Simulation summary

- Mn2RhAuSb2 in P-4m2: BEEF-vdW (remark: doubtful: the cell and its end members may not have kept one structure) mixing enthalpy with respect to F-43m MnRhSb and F-43m MnAuSb -45.92 meV per atom